- tetragonal Ba₂SrNSb (space group P4/mmm), at the lattice parameters of Ba₂SrNBi: r2SCAN theoretical electronic band gap 0.00 eV
- NiPt (space group R-3m), +1.5% biaxial strain in the (10-10) plane: PBEsol theoretical electronic band gap 0.00 eV; vs measured: unstrained Pt0.5Ni0.5 (alloy, disordered fcc, Fm-3m): band gap 0 eV (a metal, no gap)
- orthorhombic W₃SnSe₄Te₄ (space group Pmm2): r2SCAN theoretical electronic band gap 0.00 eV
- tetragonal BaAcO₂Br (space group I4mm): BEEF-vdW theoretical electronic band gap 3.03 eV